Simulation summary

tetragonal Sc5Ru4Ga (P4/mmm, no. 123), ruthenium-99 Mössbauer spectra by DFT (r2SCAN) -> mean isomer shift δ with respect to metallic ruthenium -0.11 mm/s
hexagonal WRu3 (P-6m2, no. 187), ruthenium-99 Mössbauer spectra by DFT (r2SCAN) -> mean isomer shift δ with respect to metallic ruthenium 0.01 mm/s
orthorhombic Ta3CoRu2 (Cmmm, no. 65), ruthenium-99 Mössbauer spectra by DFT (r2SCAN) -> mean isomer shift δ with respect to metallic ruthenium 0.03 mm/s
tetragonal ZrV4Ru5 (P4/mmm, no. 123), ruthenium-99 Mössbauer spectra by DFT (r2SCAN) -> mean isomer shift δ with respect to metallic ruthenium 0.08 mm/s
tetragonal CrRu3Si2 (P4/mmm, no. 123), ruthenium-99 Mössbauer spectra by DFT (r2SCAN) -> mean isomer shift δ with respect to metallic ruthenium -0.32 mm/s
tetragonal Sc2Ru5InSi2 (P4/mbm, no. 127), ruthenium-99 Mössbauer spectra by DFT (r2SCAN) -> mean isomer shift δ with respect to metallic ruthenium -0.43 mm/s
CoRu2Ir3 (P21/m), 99Ru Mössbauer spectrum by DFT (r2SCAN) -> mean isomer shift δ with respect to metallic ruthenium -0.09 mm/s
tetragonal Hf3Ru4Zn (P4/mmm, no. 123), ruthenium-99 Mössbauer spectra by DFT (r2SCAN) -> mean isomer shift δ with respect to metallic ruthenium -0.21 mm/s
monoclinic VRu3Ir (P21/m, no. 11), ruthenium-99 Mössbauer spectra by DFT (r2SCAN) -> mean isomer shift δ with respect to metallic ruthenium 0.00 mm/s
orthorhombic MoRu3 (Pmmn, no. 59), ruthenium-99 Mössbauer spectra by DFT (r2SCAN) -> mean isomer shift δ with respect to metallic ruthenium 0.05 mm/s
CoRu7 (P-6m2), 99Ru Mössbauer spectrum by DFT (r2SCAN) -> mean isomer shift δ with respect to metallic ruthenium 0.04 mm/s
rhombohedral Y3ThRu4 (R-3m, no. 166), ruthenium-99 Mössbauer spectra by DFT (r2SCAN) -> mean isomer shift δ with respect to metallic ruthenium -0.21 mm/s
tetragonal Ti4Ru5In (P4/mmm, no. 123), ruthenium-99 Mössbauer spectra by DFT (r2SCAN) -> mean isomer shift δ with respect to metallic ruthenium -0.11 mm/s
tetragonal V4FeRu5 (P4/mmm, no. 123), ruthenium-99 Mössbauer spectra by DFT (r2SCAN) -> mean isomer shift δ with respect to metallic ruthenium 0.03 mm/s
orthorhombic Ti2Ru3Ge (Cmmm, no. 65), ruthenium-99 Mössbauer spectra by DFT (r2SCAN) -> mean isomer shift δ with respect to metallic ruthenium -0.25 mm/s
tetragonal Ta4Ru5Sn (P4/mmm, no. 123), ruthenium-99 Mössbauer spectra by DFT (r2SCAN) -> mean isomer shift δ with respect to metallic ruthenium -0.15 mm/s
tetragonal V4CrRu5 (P4/mmm, no. 123), ruthenium-99 Mössbauer spectra by DFT (r2SCAN) -> mean isomer shift δ with respect to metallic ruthenium 0.05 mm/s
tetragonal Ti4Ru5Zn (P4/mmm, no. 123), ruthenium-99 Mössbauer spectra by DFT (r2SCAN) -> mean isomer shift δ with respect to metallic ruthenium -0.08 mm/s
orthorhombic Ta2Ru3Rh3 (Pmmm, no. 47), ruthenium-99 Mössbauer spectra by DFT (r2SCAN) -> mean isomer shift δ with respect to metallic ruthenium -0.02 mm/s
orthorhombic Nb5Ru6Zn (Cmmm, no. 65), ruthenium-99 Mössbauer spectra by DFT (r2SCAN) -> mean isomer shift δ with respect to metallic ruthenium -0.07 mm/s
triclinic RuW2Te4 (P1, no. 1), ruthenium-99 Mössbauer spectra by r2SCAN+rVV10 -> mean isomer shift δ with respect to metallic ruthenium -0.45 mm/s
C9H13F6N2O2PRu (P1), 99Ru Mössbauer spectrum by r2SCAN+rVV10 -> mean isomer shift δ with respect to metallic ruthenium -0.54 mm/s
NiRu3P2 (Pmc21), 99Ru Mössbauer spectrum by DFT (r2SCAN) -> mean isomer shift δ with respect to metallic ruthenium -0.46 mm/s
orthorhombic Ta5FeRu6 (Immm, no. 71), ruthenium-99 Mössbauer spectra by DFT (r2SCAN) -> mean isomer shift δ with respect to metallic ruthenium -0.03 mm/s
tetragonal Ru3RhAl4 (P4/mmm, no. 123), ruthenium-99 Mössbauer spectra by DFT (r2SCAN) -> mean isomer shift δ with respect to metallic ruthenium -0.39 mm/s
CaNb2Ru3 (P4/mmm), 99Ru Mössbauer spectrum by DFT (r2SCAN) -> mean isomer shift δ with respect to metallic ruthenium -0.03 mm/s
orthorhombic MnRu2 (Cmcm, no. 63), ruthenium-99 Mössbauer spectra by DFT (r2SCAN) -> mean isomer shift δ with respect to metallic ruthenium 0.01 mm/s
tetragonal ScHf5Ru4 (P4/mmm, no. 123), ruthenium-99 Mössbauer spectra by DFT (r2SCAN) -> mean isomer shift δ with respect to metallic ruthenium -0.08 mm/s
Sc4Ru3Si (P4/mmm), 99Ru Mössbauer spectrum by DFT (r2SCAN) -> mean isomer shift δ with respect to metallic ruthenium -0.13 mm/s
tetragonal CaY5Ru4 (P4/mmm, no. 123), ruthenium-99 Mössbauer spectra by DFT (r2SCAN) -> mean isomer shift δ with respect to metallic ruthenium -0.16 mm/s
orthorhombic V2Ru3Si (Cmmm, no. 65), ruthenium-99 Mössbauer spectra by DFT (r2SCAN) -> mean isomer shift δ with respect to metallic ruthenium -0.15 mm/s
monoclinic Ru2As3 (C2/m, no. 12), ruthenium-99 Mössbauer spectra by DFT (r2SCAN) -> mean isomer shift δ with respect to metallic ruthenium -0.50 mm/s